DFT results

Q: What does ωB97M-V//ωB97X-D3(BJ) give for gaseous Hf(OMe)3(OSiMe3) (name: trimethoxo(trimethylsiloxo)hafnium)?
A: The O 2p share of the orbital emptied by vertical ionization is 46 %, the C 2p share of the orbital emptied by vertical ionization is 38 %, the H 1s share of the orbital emptied by vertical ionization is 6 %, the Si 3p share of the orbital emptied by vertical ionization is 4 % and the root-mean-square radius of the orbital emptied by vertical ionization is 2.5 Å.